{"compound": "cubic V6NiRu", "space_group": "Pm-3", "method": "r2SCAN", "ε2^inter(3 eV)": 20, "ε2^inter(5 eV)": 9.9}
{"compound": "monoclinic Sc4AsSeS2", "space_group": "P2/m", "method": "r2SCAN", "ε2^inter(0.5 eV)": 33, "ε2^inter(0.75 eV)": 28, "ε2^inter(1 eV)": 13, "ε2^inter(1.25 eV)": 6.9, "ε2^inter(1.5 eV)": 4.7, "ε2^inter(2 eV)": 3.6}
{"compound": "cubic TaNiCuAl", "space_group": "F-43m", "method": "r2SCAN", "ε2^inter(0.5 eV)": 3.1, "ε2^inter(0.75 eV)": 14, "ε2^inter(1 eV)": 25, "ε2^inter(1.25 eV)": 32, "ε2^inter(1.5 eV)": 21, "ε2^inter(2 eV)": 15}
{"compound": "rhombohedral Ti2Ir3In2", "space_group": "R-3m", "method": "r2SCAN", "ε2^inter(3 eV)": 23, "ε2^inter(5 eV)": 11}
{"compound": "orthorhombic Y2RhSe", "space_group": "Cmcm", "method": "r2SCAN", "ε2^inter(3 eV)": 7.9, "ε2^inter(5 eV)": 8.2}
{"compound": "tetragonal SrIrPtAl2", "space_group": "P4/nmm", "method": "r2SCAN", "ε2^inter(0.5 eV)": 43, "ε2^inter(0.75 eV)": 39, "ε2^inter(1 eV)": 22, "ε2^inter(1.25 eV)": 21, "ε2^inter(1.5 eV)": 24, "ε2^inter(2 eV)": 21}
{"compound": "LaSc2S4", "space_group": "Cmcm", "method": "r2SCAN", "ε2^inter(3 eV)": 0.71, "ε2^inter(5 eV)": 8.1}
{"compound": "KRh2SbP", "space_group": "I4mm", "method": "r2SCAN", "ε2^inter(3 eV)": 9.8, "ε2^inter(5 eV)": 5.7}
{"compound": "tetragonal Ti2V2Co", "space_group": "I4/mmm", "method": "r2SCAN", "ε2^inter(0.5 eV)": 81, "ε2^inter(0.75 eV)": 49, "ε2^inter(1 eV)": 36, "ε2^inter(1.25 eV)": 32, "ε2^inter(1.5 eV)": 31, "ε2^inter(2 eV)": 27}
{"compound": "hexagonal LaPd4B", "space_group": "P6/mmm", "method": "r2SCAN", "ε2^inter(3 eV)": 13, "ε2^inter(5 eV)": 8.1}
{"compound": "Sr2Rh2Ge", "space_group": "C2/c", "method": "r2SCAN", "ε2^inter(3 eV)": 8.6, "ε2^inter(5 eV)": 4.3}
{"compound": "rhombohedral ThSc2", "space_group": "R-3m", "method": "r2SCAN", "ε2^inter(3 eV)": 13, "ε2^inter(5 eV)": 4.7}
{"compound": "SrCa2Cu2Si2", "space_group": "R-3m", "method": "r2SCAN", "ε2^inter(3 eV)": 7.6, "ε2^inter(5 eV)": 5.3}
{"compound": "orthorhombic BaCaCuGeSi2", "space_group": "Fmmm", "method": "r2SCAN", "ε2^inter(0.5 eV)": 8.5, "ε2^inter(0.75 eV)": 8.5, "ε2^inter(1 eV)": 16, "ε2^inter(1.25 eV)": 13, "ε2^inter(1.5 eV)": 13, "ε2^inter(2 eV)": 14}
{"compound": "HfCu4Sn", "space_group": "F-43m", "method": "r2SCAN", "ε2^inter(0.5 eV)": 58, "ε2^inter(0.75 eV)": 66, "ε2^inter(1 eV)": 48, "ε2^inter(1.25 eV)": 36, "ε2^inter(1.5 eV)": 51, "ε2^inter(2 eV)": 28}
{"compound": "hexagonal YTiSi3", "space_group": "P6_3/mmc", "method": "r2SCAN", "ε2^inter(0.5 eV)": 38, "ε2^inter(0.75 eV)": 25, "ε2^inter(1 eV)": 29, "ε2^inter(1.25 eV)": 34, "ε2^inter(1.5 eV)": 22, "ε2^inter(2 eV)": 18}
{"compound": "tetragonal MnRhGa2", "space_group": "P4/mmm", "method": "r2SCAN", "ε2^inter(0.5 eV)": 80, "ε2^inter(0.75 eV)": 84, "ε2^inter(1 eV)": 45, "ε2^inter(1.25 eV)": 29, "ε2^inter(1.5 eV)": 23, "ε2^inter(2 eV)": 20}
{"compound": "cubic CaYAgAl", "space_group": "F-43m", "method": "r2SCAN", "ε2^inter(0.5 eV)": 50, "ε2^inter(0.75 eV)": 27, "ε2^inter(1 eV)": 18, "ε2^inter(1.25 eV)": 9.1, "ε2^inter(1.5 eV)": 8.4, "ε2^inter(2 eV)": 11}
{"compound": "trigonal Hf3IrCu2", "space_group": "P-3m1", "method": "r2SCAN", "ε2^inter(3 eV)": 8.2, "ε2^inter(5 eV)": 12}
{"compound": "tetragonal Ba4MgZn3", "space_group": "P4/mmm", "method": "r2SCAN", "ε2^inter(0.5 eV)": 35, "ε2^inter(0.75 eV)": 29, "ε2^inter(1 eV)": 25, "ε2^inter(1.25 eV)": 15, "ε2^inter(1.5 eV)": 9.4, "ε2^inter(2 eV)": 14}
{"compound": "tetragonal Ru5CuSi4", "space_group": "P4/mmm", "method": "r2SCAN", "ε2^inter(0.5 eV)": 30, "ε2^inter(0.75 eV)": 14, "ε2^inter(1 eV)": 18, "ε2^inter(1.25 eV)": 13, "ε2^inter(1.5 eV)": 30, "ε2^inter(2 eV)": 13}
{"compound": "tetragonal BaSrMgZn", "space_group": "P4mm", "method": "r2SCAN", "ε2^inter(3 eV)": 5.8, "ε2^inter(5 eV)": 2.1}
{"compound": "Y6Mg5Au", "space_group": "Cmmm", "method": "r2SCAN", "ε2^inter(3 eV)": 9.1, "ε2^inter(5 eV)": 5.3}
{"compound": "monoclinic RhZnAl3", "space_group": "P2_1/c", "method": "r2SCAN", "ε2^inter(3 eV)": 24, "ε2^inter(5 eV)": 11}
{"compound": "tetragonal K2RhBr2Cl4", "space_group": "I4/mmm", "method": "r2SCAN+rVV10", "ε2^inter(0.5 eV)": 0.59, "ε2^inter(0.75 eV)": 0.66, "ε2^inter(1 eV)": 0.46, "ε2^inter(1.25 eV)": 0.29, "ε2^inter(1.5 eV)": 0.25, "ε2^inter(2 eV)": 0.25}
{"compound": "rhombohedral Ce2YNi2Si2", "space_group": "R-3m", "method": "r2SCAN", "ε2^inter(0.5 eV)": 55, "ε2^inter(0.75 eV)": 42, "ε2^inter(1 eV)": 43, "ε2^inter(1.25 eV)": 38, "ε2^inter(1.5 eV)": 31, "ε2^inter(2 eV)": 24}
{"compound": "rhombohedral Ca4MgGa2", "space_group": "R-3m", "method": "r2SCAN", "ε2^inter(0.5 eV)": 44, "ε2^inter(0.75 eV)": 34, "ε2^inter(1 eV)": 32, "ε2^inter(1.25 eV)": 16, "ε2^inter(1.5 eV)": 15, "ε2^inter(2 eV)": 12}
{"compound": "orthorhombic SrPdGa2Si", "space_group": "Imm2", "method": "r2SCAN", "ε2^inter(0.5 eV)": 19, "ε2^inter(0.75 eV)": 22, "ε2^inter(1 eV)": 20, "ε2^inter(1.25 eV)": 16, "ε2^inter(1.5 eV)": 13, "ε2^inter(2 eV)": 19}
{"compound": "orthorhombic PdZn4", "space_group": "Cmmm", "method": "r2SCAN", "ε2^inter(3 eV)": 14, "ε2^inter(5 eV)": 5.1}
{"compound": "Ta3Zn4", "space_group": "I4/mmm", "method": "r2SCAN", "ε2^inter(3 eV)": 16, "ε2^inter(5 eV)": 12}
{"compound": "hexagonal Zr2BiSb", "space_group": "P6_3/mmc", "method": "r2SCAN+rVV10", "ε2^inter(3 eV)": 16, "ε2^inter(5 eV)": 9.0}
{"compound": "tetragonal Y3TiPd12", "space_group": "P4/mmm", "method": "r2SCAN", "ε2^inter(0.5 eV)": 21, "ε2^inter(0.75 eV)": 7.3, "ε2^inter(1 eV)": 12, "ε2^inter(1.25 eV)": 13, "ε2^inter(1.5 eV)": 22, "ε2^inter(2 eV)": 21}